Calculated properties

- a Ga vacancy with added 3 H near the interface of SiO2 on the polar faces of GaN, 3.3 Å into the GaN from interface 1, the Ga face, (0001), of GaN against SiO2: HISS (remark: one site in one model; the defect moves or rebonds away from this site; not checked against measurements) energy to remove 3 H atoms to the free-atom limit, Fermi level at the top of the GaN valence band 11.86 eV
- silicon vacancy with 3 added hydrogen atoms near the interface of Si₃N₄ on silicon(001), 1.2 Å into the Si from interface 1: HISS (remark: one site in one model; the defect moves or rebonds away from this site; includes a wider rearrangement of the stack; a nearby site is lower; a lower state of another sort isn't counted; its depth differs with its charge; not checked against measurements) passivation energy gain relative to 3 free H atoms (positive = bound), for charge +1 both with and without the added atoms 10.08 eV